First-principles data

Compound & Symmetry & System & Method & Remark & Result \\
\hline
Sr2MgZn & P4/mmm & (110) surface, 8.2 Å film & r2SCAN meta-GGA & - & theoretical E$_{gap}$ 0.00 eV \\
ZnPtTi$_4$ (101) surface & P4/mmm & 8.9 Å film & HSE06 hybrid DFT & doubtful: it includes the strain energy of another functional's geometry & surface energy per unit area 2.24 J/m² \\
Sn$_4$PdRhCa$_2$ & Amm2 & neutral Sn antisite on the Pd site, 32-atom cell & DFT (PBEsol) & - & N(E) within ~0.4 eV of E$_F$ 0.388 states/eV per atom \\
Ba$_2$Ca$_2$SbBiS (100) surface & I4mm & 5.2 Å film & mBEEF & - & IP 3.25 eV \\
Ga$_2$Pt$_2$YSr & C2/m & neutral Sr monovacancy, 24-atom cell, from the pure elements & r2SCAN+SOC & doubtful: it includes the strain energy of another functional's geometry & formation enthalpy 3.55 eV \\
Sn$_6$GeO$_8$ & P6$_3$mc & neutral O monovacancy (site 1 of 4), 30-atom cell & r2SCANh & - & theoretical largest energy gap near the Fermi level 1.677 eV; theoretical gap between the highest occupied and lowest unoccupied levels 1.677 eV \\
AlGa$_2$Pd$_2$ & - & (10$\bar{1}$0)-oriented film, about 11 Å thick (on the ordered crystal's own axes), with Zn for the outermost Ga & DFT (PBEsol) & - & WF 4.48 eV \\
RuSbAs (001) surface & P2$_1$/c & 11.4 Å film & r2SCAN meta-GGA & - & surface energy per unit area 1.83 J/m² \\
Tl4InBr5 & I4/m & (100) surface, 10.3 Å film & vdW-DF3-opt1 & - & electron affinity (EA) 3.12 eV \\
AlSc$_4$YN$_6$ & C2/m & neutral Al antisite on the Sc site (site 2 of 2), 36-atom cell, from the pure elements & DFT (PBEsol) & - & formation enthalpy 1.97 eV \\
In$_6$Au$_2$Pd (001) surface & Immm & 20.6 Å film & DFT (PBEsol) & - & WF 4.38 eV \\
AlGa$_5$MgN$_2$P$_5$ & P1 & far pair & r2SCAN meta-GGA & - & cell parameter a 6.341 angstrom; lattice constant b 7.194 angstrom; lattice constant c 11.88 angstrom; shortest Mg···Mg pair distance d$_{min}$ 5.416 angstrom \\